| Crystal | Space group | System | Functional | Result |
|---|---|---|---|---|
| tetragonal NbOCl3 | P-42_1m | +2.4% strain applied along the [100] axis | PET-OMat-S+D3(BJ) (machine-learned potential) | energy relative to the unstrained cell 0.436 meV/atom; uniaxial stress, positive in tension 0.234 GPa |
| monoclinic ZrY2O5 | C2/c | (001) plane strained biaxially by +1.5% | DFT (PBE) | energy relative to the unstrained cell 5.001 meV/atom; mean in-plane stress, positive in tension 3.640 GPa |
| trigonal CuYTe2 | P3m1 | (10-10) plane strained biaxially by +2.4% | DFT (LDA) | energy relative to the unstrained cell 9.542 meV/atom; mean in-plane stress, positive in tension 2.352 GPa |
| ordered In0.5Ga0.5S0.5Se0.5 | - | two-dimensional structure, in-plane uniaxial ε = +4.8%, ⊥ shortest lattice translation, other dimensions kept constant | MACE-MPA-0 (machine-learned potential) | energy relative to the unstrained cell 13.10 meV/atom; uniaxial stress, positive in tension 2.554 N/m |
| orthorhombic MoHfSi | Pnma | +4.5% (001) biaxial strain, out-of-plane dimension fixed | DFT (PBEsol) | energy relative to the unstrained cell 84.33 meV/atom; mean in-plane stress, positive in tension 16.91 GPa |
| trigonal SiC2 | P-3m1 | (0001) plane strained biaxially by -1% | optB86b-vdW | energy relative to the unstrained cell 3.368 meV/atom; mean in-plane stress, positive in tension -5.877 GPa |
| trigonal LaZnKH6 | P3m1 | +3% shear deformation between [0001] and [1-100] | PET-MAD-S 1.6 (machine-learned potential) | energy relative to the unstrained cell 1.503 meV/atom; shear stress 1.411 GPa |
| tetragonal ordered W0.75Mo0.25O3 | P4 | (001) plane strained biaxially by -0.75% | DFT (PBE) | energy relative to the unstrained cell 0.633 meV/atom; mean in-plane stress, positive in tension -0.915 GPa |